Within PET-OMAD-S (machine-learned potential), Hg3Mg2S5 in No. 119 (remark: without LO-TO splitting) is found to have an ω_max(Γ) of 361 1/cm.
Within MACE-MPA-0 (machine-learned potential), VTiMgO4 in No. 8 (remark: not the ground state; without LO-TO splitting) is found to have an ω_max(Γ) of 584 1/cm.
Mg2CdCu4O7 in R3m was studied in MACE-MPA-0 (machine-learned potential) (remark: without LO-TO splitting), where its ω_max(Γ) equals 540 1/cm.
InAuSe2 in No. 122 was studied in PBEsol (remark: without LO-TO splitting), where its ω_max(Γ) equals 200 1/cm.